## MgNiRh4Ga2 in P4/mmm
DFT-r2SCAN results
remark: metallic, and in good metals electrons carry most of the heat
bulk over shear modulus: 1.98
longitudinal sound speed: 5.78 km/s
transverse sound speed: 3.18 km/s
mean sound speed: 3.54 km/s
Debye temperature: 443 K
minimum lattice thermal conductivity: 1.2 W/(m K)

## trigonal GaYTeO6 in P-31c
DFT-r2SCAN results
bulk over shear modulus: 2.05
longitudinal sound speed: 6.79 km/s
transverse sound speed: 3.69 km/s
mean sound speed: 4.12 km/s
Debye temperature: 532 K
minimum lattice thermal conductivity: 1.5 W/(m K)

## monoclinic MoWZn2O6 in P2_1/c
r2SCAN+U results
bulk over shear modulus: 2.39
longitudinal sound speed: 6.50 km/s
transverse sound speed: 3.37 km/s
mean sound speed: 3.77 km/s
Debye temperature: 507 K
minimum lattice thermal conductivity: 1.5 W/(m K)

## Ca2YMgSe4 in P2/m
DFT-r2SCAN results
remark: metallic, and in good metals electrons carry most of the heat
bulk over shear modulus: 1.60
longitudinal sound speed: 5.08 km/s
transverse sound speed: 2.97 km/s
mean sound speed: 3.29 km/s
Debye temperature: 339 K
minimum lattice thermal conductivity: 0.73 W/(m K)

## trigonal Cu2CaSrSb2 in P-3m1
DFT-r2SCAN results
bulk over shear modulus: 1.44
longitudinal sound speed: 4.39 km/s
transverse sound speed: 2.64 km/s
mean sound speed: 2.92 km/s
Debye temperature: 298 K
minimum lattice thermal conductivity: 0.63 W/(m K)

## trigonal AlFe8Nb2Ta in P3m1
DFT-r2SCAN results
remark: metallic, and in good metals electrons carry most of the heat
bulk over shear modulus: 1.89
longitudinal sound speed: 5.72 km/s
transverse sound speed: 3.19 km/s
mean sound speed: 3.55 km/s
Debye temperature: 446 K
minimum lattice thermal conductivity: 1.2 W/(m K)

## monoclinic Ag2Ca6Sr in C2/m
DFT-r2SCAN results
remark: metallic, and in good metals electrons carry most of the heat
bulk over shear modulus: 2.94
longitudinal sound speed: 3.31 km/s
transverse sound speed: 1.60 km/s
mean sound speed: 1.80 km/s
Debye temperature: 161 K
minimum lattice thermal conductivity: 0.33 W/(m K)

## hexagonal Au6LaSr2 in P6/mmm
DFT-r2SCAN results
remark: metallic, and in good metals electrons carry most of the heat
bulk over shear modulus: 3.84
longitudinal sound speed: 2.86 km/s
transverse sound speed: 1.26 km/s
mean sound speed: 1.42 km/s
Debye temperature: 144 K
minimum lattice thermal conductivity: 0.35 W/(m K)

## monoclinic W2CuTmO8 in P2/c
DFT-r2SCAN results
bulk over shear modulus: 2.73
longitudinal sound speed: 4.51 km/s
transverse sound speed: 2.24 km/s
mean sound speed: 2.51 km/s
Debye temperature: 327 K
minimum lattice thermal conductivity: 0.96 W/(m K)

## orthorhombic Ga2PdSrGe in Cmcm
DFT-r2SCAN results
remark: metallic, and in good metals electrons carry most of the heat
bulk over shear modulus: 2.01
longitudinal sound speed: 4.33 km/s
transverse sound speed: 2.37 km/s
mean sound speed: 2.64 km/s
Debye temperature: 289 K
minimum lattice thermal conductivity: 0.68 W/(m K)

## monoclinic Y6P5 in C2/m
DFT-r2SCAN results
remark: metallic, and in good metals electrons carry most of the heat
bulk over shear modulus: 1.42
longitudinal sound speed: 5.98 km/s
transverse sound speed: 3.61 km/s
mean sound speed: 3.99 km/s
Debye temperature: 409 K
minimum lattice thermal conductivity: 0.87 W/(m K)

## tetragonal ZnRh4Ca2Sb3 in P-4m2
DFT-r2SCAN results
remark: metallic, and in good metals electrons carry most of the heat
bulk over shear modulus: 3.76
longitudinal sound speed: 4.48 km/s
transverse sound speed: 1.98 km/s
mean sound speed: 2.24 km/s
Debye temperature: 245 K
minimum lattice thermal conductivity: 0.63 W/(m K)